Computed values

## Pb₂SnMg₂Se₅ (I4mm, tetragonal)
r2SCAN results
orientationally averaged effective hole mass (harmonic average): 0.227 m0

## Na₂PdF₃Cl (Amm2, orthorhombic)
r2SCAN results
remark: doubtful
orientationally averaged effective hole mass (harmonic average): 1.145 m0

## InAl₆Sb₇ (R3, rhombohedral)
revTPSS results
orientationally averaged effective hole mass (harmonic average): 0.179 m0

## C₂H₈ClN₅O (P1̄, triclinic), -1.5% [001] uniaxial strain
r2SCAN+D4 results
orientationally averaged effective hole mass (harmonic average): 3.983 m0
strain energy E_s: 0.249 meV atom⁻¹
uniaxial stress (tension positive): -0.599 GPa